1. LiAgGaAlO4 (space group Pc): r2SCAN+rVV10 density-of-states mass of the electrons 0.40 mₑ, density-of-states mass of the holes 2.89 mₑ, electrons' least distance to the next band, among the states near their edge 3.78 eV, electron mass in the lightest direction 0.37 mₑ, electron mass in the heaviest direction 0.44 mₑ, distance from the electrons' edge to the other spin's 0.00 eV
2. Al4Sc3Se (space group P4/mmm, tetragonal): DFT (r2SCAN) theoretical band gap 0.00 eV
3. AlPtO2 (space group R-3m, rhombohedral): DFT (r2SCAN) shear modulus 123 GPa, Young's modulus 314 GPa
4. NbTlO2F2 (space group Pc, monoclinic): DD-RSH-CAM with spin-orbit coupling theoretical excess of the least direct gap over the band gap by DD-RSH-CAM 0.01 eV
5. RuW (space group P4/mmm, tetragonal), (101) surface: DFT (r2SCAN) work function 4.87 eV
6. vanadia (space group P4/nmm, tetragonal): r2SCAN+rVV10 bulk modulus 63 GPa [lab value: V2O5 (Pmmn): bulk modulus = 50 GPa]
7. UBa2LiO4N (space group P4/mmm, tetragonal): DFT (r2SCAN) density 6.74 g/cm³, cohesive energy 5.71 eV/atom
8. ordered Mg0.5Zn0.5O (space group P3m1, trigonal), temperature: 300: DFT (r2SCAN) lattice thermal conductivity in its best direction at 300 K by the Boltzmann equation in r2SCAN 51.11 W/(m K), mean lattice thermal conductivity with one isotope of each element at 300 K by the Boltzmann equation in r2SCAN 50.06 W/(m K), share of the heat-carrying phonons' scattering that is by four-phonon collisions at 300 K by the Boltzmann equation in r2SCAN 6.7 %, free path beyond which half of the heat is carried at 300 K by the Boltzmann equation in r2SCAN 80.0 nm, lattice thermal conductivity along a at 300 K by the Boltzmann equation in r2SCAN 51.11 W/(m K), lattice thermal conductivity along b at 300 K by the Boltzmann equation in r2SCAN 51.11 W/(m K)
9. Cu3Pd2 (space group I4/mmm, tetragonal): DFT (r2SCAN) bulk modulus 172 GPa
10. alpha-titanium(II) oxide (space group C2/m, monoclinic), (010) surface: DFT (r2SCAN) surface energy 1.37 J/m2
11. SrPbTi2O6 (space group I4mm): r2SCAN+rVV10 volume 12.1 Å³/atom
12. BiSr6S2ClF10 (space group I4mm, tetragonal): r2SCAN+rVV10 volume 18.3 Å³/atom